Relaxed structures from a DFT study of P on B's site at the As core of the 30° Shockley partial in BAs (F-43m)

They can include metastable forms and reference structures, such as a clean host or a free molecule. Learned potentials proposed many of the starting structures, and made any amorphous part.

The defect in the dipole's cell (As288B287P), relaxed in r2SCAN:
576
Lattice="18.0959 -16.6167 0.8433 17.1672 16.6167 -0.6945 0 0 13.5337" pbc="T T T"
As 10.546 7.977 -0.268
B 12.531 8.644 -0.166
B 24.261 8.639 -0.208
As 14.545 5.174 -0.101
As 20.405 5.178 -0.087
B 16.497 5.868 -0.085
B 22.342 5.877 -0.134
As 16.473 7.941 -0.1
As 22.322 7.938 -0.144
B 18.427 8.626 -0.096
As 12.547 10.726 -0.148
As 18.428 10.697 -0.075
B 14.525 11.402 -0.085
B 20.379 11.383 -0.094
As 18.528 2.411 -0.003
B 14.701 3.101 0.015
B 20.457 3.11 -0.038
As 14.572 13.476 -0.018
As 20.403 13.453 -0.04
B 16.546 14.168 0.007
As 10.911 -0.38 0.143
As 16.677 -0.358 0.103
B 12.85 0.263 0.142
B 18.604 0.339 0.077
As 14.829 -3.13 0.211
B 22.657 -2.407 0.224
As 12.87 2.282 0.157
B 10.945 -2.468 0.257
As 24.708 -5.851 0.374
B 9.056 -5.3 0.407
As 9.055 -3.279 0.405
As 26.686 -3.013 0.42
As 7.093 -5.935 0.502
B 26.68 -5.125 0.467
B 5.176 -2.477 0.612
As 5.225 -0.376 0.745
B 28.707 -2.372 0.773
B 3.34 0.349 0.824
As 34.77 -0.355 0.969
B 32.855 0.353 1.016
As 3.53 2.433 1.001
B 5.527 3.11 1.073
As 5.59 5.188 1.141
As 28.853 -0.294 1.154
B 29.113 3.186 1.295
As 29.139 5.234 1.324
B 7.582 5.848 1.294
As 9.669 2.356 1.446
B 25.254 5.913 1.446
B 9.56 8.674 1.387
As 27.181 2.524 1.489
As 11.579 5.157 1.472
As 23.326 5.195 1.545
As 13.521 7.945 1.54
As 25.242 7.96 1.453
B 11.649 3.068 1.598
B 23.366 3.129 1.588
As 17.485 5.174 1.622
B 13.539 5.866 1.56
B 19.427 5.867 1.606
As 19.402 7.934 1.592
B 15.487 8.631 1.585
B 21.347 8.622 1.561
As 15.496 10.707 1.609
As 21.344 10.684 1.578
B 17.459 11.393 1.627
B 21.539 0.349 1.735
As 15.65 2.409 1.718
As 21.444 2.421 1.655
B 17.574 3.103 1.696
As 17.497 13.467 1.687
B 19.455 14.161 1.678
B 17.744 -13.474 1.84
As 8.085 -0.576 1.785
As 19.608 -0.351 1.771
As 25.398 -0.292 1.755
B 9.902 0.304 1.803
B 15.7 0.331 1.793
As 15.788 -14.173 1.852
As 17.794 -11.402 1.903
B 19.756 -10.712 1.917
As 19.777 -8.637 1.946
B 15.866 -7.947 1.947
As 15.853 -5.881 1.94
B 17.799 -5.187 1.926
As 17.757 -3.117 1.881
B 13.855 -2.464 1.916
B 19.701 -2.422 1.875
As 13.777 -0.406 1.851
B 13.913 -10.698 1.957
As 13.92 -8.637 1.977
B 21.741 -7.949 1.985
As 21.737 -5.87 1.971
B 11.948 -5.214 1.994
B 23.699 -5.171 2.031
As 11.919 -3.148 1.956
As 23.668 -3.091 1.965
B 25.62 -2.355 2.021
As 25.692 -8.663 2.125
B 10.026 -7.982 2.08
As 10.019 -5.935 2.089
B 8.072 -2.576 2.095
As 27.675 -5.846 2.205
B 6.12 -5.254 2.218
B 27.168 0.572 2.175
As 6.13 -3.203 2.255
B 29.664 -5.189 2.375
As 29.705 -3.11 2.449
B 6.339 0.312 2.419
B 31.709 -2.439 2.525
As 2.378 -0.362 2.498
B 0.461 0.349 2.547
As 31.902 -0.354 2.694
As 6.553 2.383 2.746
B 30.026 0.35 2.775
As 30.079 2.454 2.927
B 8.588 3.028 3.048
As 8.58 5.135 3.032
B 28.169 5.923 3.038
B 26.21 3.288 3.142
As 26.209 5.291 3.135
B 10.557 5.846 3.127
As 10.555 7.95 3.105
As 22.325 7.937 3.24
B 12.529 8.638 3.214
B 24.269 8.627 3.175
As 12.543 10.724 3.237
As 12.639 2.391 3.343
As 24.33 2.459 3.284
As 14.533 5.174 3.277
As 20.412 5.177 3.298
B 16.489 5.865 3.298
B 22.349 5.875 3.25
As 16.469 7.938 3.281
B 18.424 8.626 3.286
As 18.43 10.698 3.307
B 14.52 11.4 3.302
B 20.384 11.386 3.288
As 20.415 13.458 3.339
B 24.364 0.37 3.394
As 18.547 2.411 3.39
B 14.594 3.101 3.354
B 20.473 3.108 3.353
As 14.563 13.476 3.372
B 16.537 14.167 3.396
As 18.693 -14.177 3.521
B 20.666 -13.478 3.542
As 10.814 -0.394 3.549
As 16.696 -0.358 3.486
As 22.481 -0.336 3.464
B 12.751 0.319 3.501
B 18.628 0.34 3.461
B 14.844 -13.464 3.571
As 14.878 -11.396 3.627
As 20.728 -11.404 3.608
B 16.827 -10.707 3.606
As 16.841 -8.637 3.633
B 18.795 -7.946 3.634
As 18.784 -5.875 3.626
B 14.875 -5.202 3.638
B 20.738 -5.184 3.644
As 14.838 -3.14 3.6
As 20.697 -3.113 3.592
B 10.928 -2.461 3.646
B 16.77 -2.43 3.565
B 22.643 -2.406 3.612
B 22.707 -10.722 3.665
As 11.006 -8.651 3.748
As 22.729 -8.639 3.691
B 12.946 -7.952 3.683
As 12.934 -5.892 3.676
B 24.704 -7.953 3.784
As 24.711 -5.854 3.755
B 9.034 -5.245 3.797
B 26.686 -5.131 3.847
As 9.018 -3.184 3.796
As 26.701 -3.027 3.797
As 7.092 -5.934 3.886
B 5.202 -2.477 3.989
B 27.23 0.567 3.999
B 28.735 -2.389 4.134
As 5.327 -0.389 4.1
B 3.402 0.341 4.179
As 34.744 -0.356 4.378
As 28.986 -0.317 4.415
B 32.824 0.352 4.429
As 3.55 2.428 4.369
B 5.553 3.106 4.432
As 5.594 5.188 4.518
B 29.134 3.194 4.646
As 27.215 2.515 4.719
As 29.145 5.238 4.697
B 7.58 5.854 4.677
B 9.563 8.663 4.761
As 9.619 2.352 4.862
As 11.559 5.164 4.868
As 23.324 5.197 4.938
B 13.528 5.863 4.942
B 25.253 5.917 4.86
As 13.516 7.942 4.921
As 25.242 7.963 4.857
B 21.344 8.62 4.943
As 25.527 -0.277 5.014
B 11.593 3.081 4.965
B 23.364 3.131 4.983
As 17.477 5.175 5
B 19.423 5.865 4.987
As 19.399 7.932 4.973
B 15.484 8.627 4.967
As 15.497 10.703 4.99
As 21.34 10.681 4.963
B 17.461 11.391 5.008
B 21.52 0.349 5.145
As 15.59 2.411 5.066
As 21.444 2.422 5.051
B 17.534 3.104 5.058
As 17.502 13.465 5.066
B 19.46 14.161 5.055
As 15.778 -14.173 5.242
B 17.734 -13.473 5.227
As 13.771 -0.367 5.188
As 19.598 -0.351 5.176
B 9.795 0.298 5.233
B 15.694 0.338 5.155
As 17.791 -11.402 5.287
B 13.917 -10.695 5.337
B 19.753 -10.709 5.3
As 19.776 -8.634 5.328
B 15.868 -7.948 5.333
As 15.854 -5.883 5.327
B 17.798 -5.187 5.312
As 11.919 -3.146 5.33
As 17.756 -3.118 5.268
As 23.681 -3.079 5.342
B 13.846 -2.439 5.278
B 19.698 -2.423 5.264
As 13.922 -8.636 5.361
B 21.741 -7.944 5.367
As 21.74 -5.865 5.353
B 11.95 -5.213 5.373
B 23.705 -5.164 5.41
B 25.645 -2.34 5.383
As 25.692 -8.661 5.508
B 10.027 -7.983 5.456
As 10.02 -5.936 5.455
B 8.044 -2.564 5.545
As 27.673 -5.849 5.586
B 6.114 -5.259 5.603
As 6.116 -3.21 5.65
B 29.657 -5.185 5.762
As 29.692 -3.1 5.844
B 6.228 0.332 5.843
B 31.69 -2.433 5.917
As 8.033 -0.56 5.891
As 2.405 -0.362 5.859
B 0.489 0.349 5.912
As 31.804 -0.341 6.109
As 6.511 2.397 6.141
B 29.855 0.384 6.197
As 30.03 2.466 6.317
B 8.552 3.034 6.447
As 8.564 5.142 6.421
B 28.176 5.909 6.42
B 26.274 3.118 6.514
As 26.245 5.2 6.512
B 10.544 5.859 6.515
As 10.548 7.958 6.487
B 22.341 5.877 6.634
As 22.321 7.938 6.623
B 12.527 8.638 6.594
B 24.261 8.639 6.558
As 12.545 10.722 6.616
B 24.516 0.382 6.742
As 12.624 2.404 6.701
As 24.355 2.442 6.659
B 14.578 3.108 6.73
B 20.451 3.11 6.731
As 14.529 5.179 6.657
As 20.403 5.178 6.68
B 16.487 5.866 6.681
As 16.467 7.938 6.665
B 18.423 8.625 6.669
As 18.426 10.696 6.691
B 14.523 11.399 6.681
B 20.378 11.383 6.672
As 14.571 13.474 6.748
As 20.401 13.454 6.725
As 22.564 -0.337 6.825
B 18.599 0.341 6.845
As 18.516 2.413 6.762
B 16.545 14.167 6.773
As 18.699 -14.176 6.893
B 20.666 -13.478 6.909
B 16.761 -2.426 6.947
As 10.899 -0.386 6.914
As 16.669 -0.354 6.868
B 12.796 0.331 6.862
B 14.822 -13.471 6.96
As 14.87 -11.4 7.012
As 20.727 -11.404 6.984
B 16.824 -10.71 6.991
B 22.703 -10.721 7.041
As 16.841 -8.64 7.017
B 18.795 -7.947 7.018
As 18.787 -5.875 7.009
B 14.867 -5.193 7.017
B 20.743 -5.182 7.027
As 14.825 -3.124 6.976
As 20.705 -3.109 6.973
B 10.939 -2.471 7.025
B 22.658 -2.407 6.991
As 11 -8.652 7.131
As 22.727 -8.637 7.07
B 12.943 -7.954 7.066
As 12.927 -5.891 7.059
As 24.708 -5.849 7.137
B 24.7 -7.946 7.163
B 9.053 -5.298 7.173
B 26.679 -5.121 7.227
As 9.05 -3.276 7.168
As 26.686 -3.011 7.183
As 7.091 -5.934 7.268
B 5.174 -2.474 7.374
B 28.707 -2.371 7.538
As 5.221 -0.372 7.502
B 3.335 0.351 7.585
As 34.769 -0.355 7.735
As 3.515 2.437 7.749
B 32.854 0.353 7.783
B 5.498 3.119 7.807
As 28.853 -0.293 7.921
As 5.575 5.196 7.9
B 29.115 3.185 8.063
As 29.14 5.234 8.091
B 7.56 5.866 8.056
B 9.551 8.687 8.131
As 9.62 2.363 8.233
As 11.557 5.186 8.244
B 25.255 5.914 8.213
As 25.242 7.961 8.22
As 27.183 2.524 8.256
B 11.575 3.108 8.335
As 23.325 5.195 8.311
B 13.528 5.871 8.323
As 13.516 7.95 8.305
B 21.346 8.622 8.327
As 21.343 10.685 8.344
As 15.58 2.412 8.447
As 21.442 2.421 8.42
B 17.527 3.107 8.442
B 23.366 3.129 8.354
As 17.475 5.176 8.383
B 19.422 5.866 8.371
As 19.4 7.934 8.357
B 15.484 8.632 8.351
As 15.495 10.707 8.375
B 17.459 11.394 8.393
B 19.455 14.162 8.443
As 8.083 -0.552 8.533
As 19.606 -0.35 8.536
As 25.4 -0.292 8.521
B 21.537 0.349 8.501
As 17.497 13.468 8.453
As 15.787 -14.173 8.618
B 17.743 -13.474 8.605
As 17.756 -3.116 8.647
B 19.7 -2.422 8.641
As 13.753 -0.365 8.586
B 9.895 0.315 8.565
B 15.682 0.34 8.553
As 17.794 -11.403 8.669
B 13.914 -10.698 8.725
B 19.755 -10.712 8.682
As 13.92 -8.637 8.744
As 19.776 -8.637 8.711
B 15.866 -7.947 8.713
As 15.853 -5.88 8.705
As 21.737 -5.87 8.738
B 17.799 -5.186 8.692
As 11.913 -3.145 8.72
As 23.668 -3.091 8.731
B 13.84 -2.438 8.666
B 10.025 -7.98 8.847
B 21.74 -7.948 8.75
B 11.947 -5.212 8.76
B 23.699 -5.171 8.797
B 25.62 -2.355 8.787
As 25.684 -8.651 8.887
As 10.017 -5.931 8.855
B 8.067 -2.561 8.853
B 27.168 0.572 8.942
As 27.671 -5.838 8.961
B 6.12 -5.252 8.983
As 6.128 -3.198 9.019
B 29.662 -5.188 9.137
As 29.705 -3.108 9.214
B 6.329 0.321 9.171
B 31.71 -2.438 9.292
As 2.379 -0.36 9.264
B 0.461 0.349 9.313
As 31.903 -0.353 9.461
B 30.027 0.35 9.542
As 6.478 2.395 9.474
As 30.08 2.453 9.695
B 8.46 3.029 9.757
As 8.548 5.148 9.786
B 28.17 5.923 9.804
B 26.21 3.288 9.908
As 26.209 5.292 9.902
B 10.522 5.908 9.859
As 10.535 7.993 9.856
B 24.268 8.628 9.941
As 12.648 2.378 10.034
As 24.33 2.459 10.049
As 14.531 5.185 10.038
B 22.348 5.875 10.015
As 16.469 7.942 10.048
As 22.324 7.937 10.005
B 12.526 8.647 9.978
As 12.543 10.732 10.003
As 18.528 2.412 10.14
B 14.589 3.114 10.132
B 20.46 3.108 10.109
As 20.409 5.177 10.062
B 16.49 5.868 10.065
B 18.425 8.627 10.052
As 18.43 10.699 10.073
B 14.522 11.404 10.069
B 20.384 11.387 10.054
As 14.565 13.479 10.139
As 20.416 13.459 10.106
As 16.689 -0.355 10.246
As 22.48 -0.337 10.23
B 18.621 0.341 10.221
B 24.364 0.369 10.161
B 16.539 14.169 10.163
As 18.692 -14.177 10.285
B 14.847 -13.464 10.339
B 20.663 -13.477 10.302
B 16.767 -2.426 10.327
As 10.803 -0.394 10.314
B 12.742 0.312 10.282
As 14.879 -11.396 10.395
As 20.724 -11.404 10.373
B 16.829 -10.707 10.373
B 22.699 -10.72 10.43
As 16.842 -8.637 10.399
B 12.946 -7.951 10.448
B 18.795 -7.947 10.401
As 12.933 -5.89 10.441
As 18.785 -5.876 10.392
B 14.872 -5.194 10.397
B 20.739 -5.185 10.411
As 14.833 -3.127 10.356
As 20.697 -3.113 10.358
B 10.926 -2.461 10.412
B 22.643 -2.407 10.378
As 11.005 -8.65 10.514
As 22.727 -8.637 10.457
As 24.71 -5.851 10.522
B 24.701 -7.948 10.551
B 9.03 -5.239 10.561
B 26.685 -5.13 10.611
As 9.012 -3.174 10.561
As 26.701 -3.026 10.563
As 7.09 -5.932 10.652
B 5.203 -2.476 10.756
B 27.23 0.567 10.766
B 28.735 -2.389 10.901
As 5.332 -0.388 10.865
B 3.404 0.341 10.945
As 34.747 -0.355 11.145
As 3.54 2.429 11.136
As 28.987 -0.317 11.182
B 32.826 0.352 11.196
B 5.529 3.107 11.196
As 5.585 5.189 11.284
B 29.134 3.194 11.413
B 7.57 5.856 11.443
As 9.26 2.231 11.501
As 27.215 2.515 11.486
As 29.146 5.238 11.464
B 9.555 8.675 11.531
As 11.55 5.394 11.587
B 25.252 5.917 11.625
As 25.241 7.964 11.623
B 23.36 3.131 11.745
As 23.323 5.197 11.704
B 13.557 5.894 11.705
As 19.399 7.932 11.74
As 13.531 7.969 11.692
B 15.498 8.642 11.736
B 21.344 8.619 11.709
As 21.339 10.679 11.73
As 25.526 -0.278 11.781
As 15.608 2.407 11.835
As 21.438 2.421 11.811
B 17.543 3.103 11.819
As 17.48 5.174 11.766
B 19.424 5.865 11.753
As 15.503 10.712 11.757
B 17.465 11.397 11.775
As 17.505 13.469 11.834
B 19.464 14.163 11.823
As 19.596 -0.351 11.938
B 15.701 0.335 11.923
B 21.518 0.349 11.909
P 11.46 3.092 11.875
As 15.781 -14.173 12.01
B 17.74 -13.474 11.997
As 17.755 -3.117 12.032
B 13.85 -2.444 12.042
B 19.697 -2.422 12.028
As 13.781 -0.375 11.96
B 9.736 0.271 11.964
As 17.792 -11.402 12.055
B 13.918 -10.695 12.104
B 19.754 -10.71 12.069
As 13.922 -8.635 12.127
As 19.777 -8.635 12.096
B 15.867 -7.945 12.097
B 21.742 -7.946 12.136
As 15.853 -5.88 12.089
As 21.74 -5.866 12.121
B 11.95 -5.212 12.138
B 17.798 -5.187 12.076
As 11.921 -3.145 12.096
As 23.681 -3.08 12.11
B 10.025 -7.98 12.22
As 10.019 -5.933 12.22
B 23.706 -5.164 12.179
B 25.645 -2.342 12.151
As 25.687 -8.659 12.275
B 8.037 -2.575 12.319
As 27.67 -5.843 12.355
B 6.112 -5.262 12.371
As 6.111 -3.215 12.419
B 29.657 -5.184 12.53
As 29.693 -3.099 12.611
As 2.409 -0.361 12.628
B 6.227 0.327 12.616
B 31.691 -2.432 12.684
As 8.022 -0.577 12.687
B 0.493 0.349 12.68
As 31.805 -0.34 12.876
As 6.484 2.392 12.914
B 29.856 0.384 12.964
As 30.03 2.466 13.084
B 8.513 3.017 13.211
As 8.572 5.128 13.176
B 28.175 5.91 13.185
B 26.271 3.118 13.28
As 26.244 5.201 13.278
B 10.541 5.883 13.297
As 24.352 2.442 13.424
B 24.514 0.382 13.509
As 22.562 -0.337 13.591
As 18.705 -14.176 13.666
B 14.823 -13.47 13.727
B 20.676 -13.479 13.686
As 20.704 -3.108 13.739
B 16.763 -2.429 13.713
As 14.87 -11.399 13.779
As 20.73 -11.406 13.756
B 16.824 -10.709 13.758
B 22.706 -10.726 13.815
As 16.841 -8.638 13.783
As 22.73 -8.64 13.841
B 12.942 -7.954 13.832
B 18.795 -7.947 13.785
As 12.928 -5.891 13.825
As 18.787 -5.874 13.775
B 14.869 -5.196 13.782
B 20.742 -5.182 13.794
As 11 -8.651 13.897
B 24.703 -7.95 13.936
